Calculated properties

When AlSe [R3m] is calculated with LDA, the calculated smallest direct gap is 1.833 eV. When Ga$_{3}$P$_{2}$Sb [I-4m2] (external pressure of 3 GPa) is calculated with r2SCAN, the lattice constant a is 3.964 Å, the lattice constant c is 16.82 Å, the density is 4.936 g/cm³, the mean distance to the nearest neighbour is 2.399 Å, the shortest distance from Sb to its first shell of neighbours is 2.555 Å and the longest distance from Sb to its first shell of neighbours is 2.555 Å. We ran r2SCAN on KTlS [P3m1] and found that its lattice constant a is 4.254 Å, its lattice constant c is 6.133 Å, its density is 4.760 g/cm³, its mean distance to the nearest neighbour is 2.927 Å and its mean distance from K to its 3 nearest neighbours is 3.063 Å. When Ir$_{2}$GaAl [P4/mmm] is calculated with r2SCAN, the density is 14.66 g/cm³, the mean distance to the nearest neighbour is 2.602 Å, the lattice constant a is 3.009 Å, the lattice constant c is 6.017 Å and the mean distance from the Ir site to its 8 nearest neighbours is 2.606 Å. We ran LDA (VWN) on MgPt$_{2}$In [Fm-3m] and found that its density of states within about 0.2 eV of the Fermi level is 0.405 states/eV per atom and its mean Fermi velocity is 8.889 10⁵ m/s. When Cu$_{4}$Zn$_{3}$Al [I4/mmm] is calculated with LDA, the formation energy is -0.15 eV/atom. We ran PBEsol on NaLiAg2HfS4 [P-42m] (+2% biaxial strain in the (001) plane) (remark: without LO-TO splitting) and found that its highest zone-center phonon is 436 cm-1. When HgCdSe$_{2}$ [R3m] (with the lattice vectors of HgZnSe$_{2}$) is calculated with HSE06, the calculated smallest direct gap is 0.643 eV.